Simulation summary

cubic CdS (F-43m) by PBE0 → theoretical band gap 2.9 eV; vs lab value: band gap 2.5 eV (cubic, direct)
Cu3La2AlO6 (C2/m) by r²SCAN → theoretical band gap 2.3 eV
wurtzite SiC by GW (G₀W₀@PBE) → theoretical band gap 3.1 eV; vs lab value: band gap 3.2 eV (2H)
Au2S (Pn-3m) by GW (G₀W₀@PBE) → theoretical band gap 2.6 eV
zinc-blende BeSe (F-43m), at 4 GPa by GW (G₀W₀@PBE) → theoretical band gap 3.6 eV; vs lab value: BeSe (adamantine, F-43m) at ambient pressure: band gap 4.3 eV (300 K)
LiF (Fm-3m), +2% biaxial (111) strain at constant perpendicular cell length by WC → theoretical band gap 8.4 eV; vs lab value: unstrained LiF (rock-salt, Fm-3m): band gap 14.0 eV (approximate)
Cd2TeSe (Cm) by HSE06@PBE → theoretical band gap 1.2 eV
sphalerite (ZnS) by PBEsol → theoretical band gap 2.1 eV; vs lab value: band gap 3.7 eV (sphalerite, 0 K)